DFT results

Formula, Symmetry, Case, Method, Remark, Result, measured
NbTaNa2O6, R3, -, DFT (PBE), -, density 5.188 g/cm³; mean distance to the nearest neighbour 2.012 Å; lattice constant a 5.384 Å; lattice constant c 15.91 Å; mean distance from Na to its 6 nearest neighbours 2.451 Å, -
Sb4Se3Te3, P2/m, "atomically thin sheet, 2 layers thick", r2SCAN+rVV10, -, electron affinity 4.74 eV, -
α-quartz silica, P3121, "(0001) face, 7.3 Å thick layer", HSE06@PBE, -, calculated band gap 5.41 eV, "bulk SiO2 (quartz, P3121): band gap 9.0 eV (approximate)"
CuNi, Pm-3m, -, DFT (PBE), -, volume 11.4 Å³/atom, -
PtMnSb, F-43m, "(110) face, 6.6 Å thick layer", BLYP, doubtful, density of states within about 0.2 eV of the Fermi level 0.318 states/eV per atom; spin polarisation near the Fermi level 49.01 %, -
NiFeB, -, "slab model of the (010) surface, t_film ≈ 8 Å, surface ∥ parent {100}_tet", DFT (r2SCAN), -, magnetic moment 0.92 μB/atom, -
TiHf3C4, R-3m, "V_C[0] (next to 6 Hf), supercell size: 32 atoms", DFT (PBE), -, density of states within about 0.4 eV of the Fermi level 0.179 states/eV per atom, -
Mg6Sb3As, R-3m, -, PET-OMat-S (machine-learned potential), -, volume 28.2 Å³/atom, -
ZnAgZr4, Cmmm, -, PET-OMAD-S (machine-learned potential), -, volume 20.1 Å³/atom, -
Al5Ni, Cmmm, "Al_Ni[0], supercell size: 36 atoms", DFT (PBE), -, density of states within about 0.4 eV of the Fermi level 0.432 states/eV per atom, -
GeGa2Sb2Te7, P3m1, "Sn_Ga (site 1 of 2), 1/8 substitution", rVV10, -, lattice constant a 4.280 Å; lattice constant c 23.48 Å; mean distance from the doped site to its 6 nearest neighbours 3.087 Å; change in volume per atom 0.885 %, -
scheelite-type SrMoO4, I41/a, "(001) surface, 6.1 Å film", HSE06@PBE, -, calculated band gap 5.66 eV, -
zinc blende aluminum phosphide, -, -, PBE+D3(BJ), -, calculated band gap 1.60 eV, band gap 2.45 eV (300 K)
NbLiS3, R3c, -, DFT (PBE), -, lowest optical phonon at the zone centre (negative if imaginary) 75.07 cm⁻¹, -
SnGeO4, -, "(001) film, about 8 Å thick ({101} on the underlying tetragonal axes)", WC, -, ionization potential 7.25 eV, -
Ti2Ga, P63/mmc, "(10-10) surface, 7.7 Å film", DFT (PBEsol), -, density of states within about 0.2 eV of the Fermi level 1.606 states/eV per atom, -